DFT results

1. ScAu8Ag2 in C2/m, (100) surface, 7.1 Å film: r²SCAN average nearest-neighbor distance 2.799 Å, z_max − z_min of the slab's atomic positions 6.129 Å, minimum interatomic distance 2.767 Å